Calculated properties

Mg2Ca2SrBa3 [Immm, orthorhombic] was studied in r²SCAN, where its volume equals 47 Å^3/atom.